Calculated properties

formula, symmetry, functional, field gradient Vzz (Zn) [×10²¹ V/m²], field gradient's asymmetry (Zn), quadrupole coupling size (Zn) [MHz], highest NQR line (Zn) [MHz], field gradient Vzz (Zr) [×10²¹ V/m²], field gradient's asymmetry (Zr)
Sr2ZnZrS5, Cmc21, r2SCAN, 8.58, 0.38, 25.3, 7.40, -5.72, 0.44